We ran PBEsol on r²SCAN+rVV10 geometries on a vacancy of oxygen at the 180-degree domain wall on (010) in polar orthorhombic (Pca21) ZrO₂ (tetragonal order retained and polar layers in registry across the DW, defect charge 0, site (0.25, 0.75, 0.25) of the nonpolar reference cell, O site coordination 3, 1 defect/54 Å² of DW, DW propagation by intra-tetrahedral O displacement) (remark: not checked against measurements) and found that its barrier for the wall to step through the defect (easier direction) is 0.039 eV, its barrier for the wall to step through the defect (harder direction) is 0.117 eV, its highest overall climb for the wall to pass the defect (easier direction) is 0.216 eV, its highest overall climb for the wall to pass the defect (harder direction) is 0.216 eV and its barrier for the same area of wall without the defect is 0.098 eV.
When an O atom (neighbours Zn at 1.99 Å (which has 4 O), Zn at 2.16 Å (5 O), In at 2.21 Å (5 O), In at 2.22 Å (6 O); 2.57 Å from the defect) with the most spin in its sphere at interstitial H (charge 0; as H on metal; nearest metals Zn at 1.7 Å, Zn at 1.7 Å, Zn at 3.3 Å, Ga at 3.4 Å and In at 3.5 Å) in amorphous In-Ga-Zn-O (In:Ga:Zn = 1:1:4) is calculated with LAK on r²SCAN geometries (remark: a learned potential made the glass; the structure isn't a minimum in HSE06; this form is never the stable one in HSE06), the isotropic ¹⁷O hyperfine coupling is -31.0 MHz, the principal ¹⁷O hyperfine value (smallest in size) is -3.0 MHz, the principal ¹⁷O hyperfine value (middle in size) is -3.0 MHz and the principal ¹⁷O hyperfine value (largest in size) is -88.0 MHz.
When the gas-phase dissociative ionization e⁻ + SeOCl2 → SeOCl⁺ + Cl + 2 e⁻ is calculated with PBE0-D3(BJ)//ωB97X-D3(BJ) (remark: not checked against measurements), the thermochemical threshold energy at 0 K is 11.85 eV.
We ran PBEsol on HSE06 geometries on interstitial N in wurtzite GaN (P63mc) (charge 0, spin 1/2, about Cs symmetry, nucleus: N with 4 Ga at 1.92 to 1.97 Å, 3.77 Å from the atom with the most spin, mean of 2 alike) and found that its isotropic ¹⁴N hyperfine coupling a is 5.15 MHz, its axial ¹⁴N hyperfine coupling b (A∥ = a + 2b) is 1.64 MHz, its quadrupole coupling eQVzz/h of ¹⁴N is -0.60 MHz and its net spin on the atom (in its Voronoi cell) is 0.030 electrons.
When the gas-phase reaction SiF3(OiPr) → SiHF3 + Me2CO is calculated with PBE0-D3(BJ) (remark: not checked against measurements), the activation enthalpy at 298 K (one step) is 273.7 kJ/mol and the activation entropy at 298 K and 1 bar (one step) is -14 J/(mol K).
We ran r²SCAN+rVV10 on the etch step *ReF5 + *F → ReF6(g) (the Re is an adatom, and takes F from the terrace) on Re(0001) with a terrace F coverage of 3.8 nm⁻² (1.05 nm² supercell) (remark: not checked against measurements; a higher saddle may lie on the way; the open-shell product is less sure) and found that its overall barrier (largest rise from any state to a later one, desorption included) is 3.69 eV.
When the gas-phase oxidative addition Rh(C2H4)Cp + CH4 → RhH(C2H4)(CH3)Cp is calculated with transition-state theory with Eckart tunneling on PBE0-D3(BJ)//ωB97X-D3(BJ) (remark: the same calculation in ωB97M-V missed its lab check on rates; may be far slower at low pressure), the log10 of the rate constant in cm³ molecule⁻¹ s⁻¹ (100 °C, high-pressure limit) is -13.0, the log10 of the rate constant in cm³ molecule⁻¹ s⁻¹ (200 °C, high-pressure limit) is -13.0, the log10 of the rate constant in cm³ molecule⁻¹ s⁻¹ (300 °C, high-pressure limit) is -12.9 and the log10 of the rate constant in cm³ molecule⁻¹ s⁻¹ (400 °C, high-pressure limit) is -12.9.
We ran CCSD(T)//ωB97X-D3(BJ) on the polar dissociation of an isolated FeO(OH) molecule to Fe(OH)⁺ and O⁻ by electron impact (remark: not checked against measurements; some of this molecule's thresholds have a large triples correction; a ground state's spin is unsure) and found that its thermochemical threshold energy at 0 K is 10.96 eV.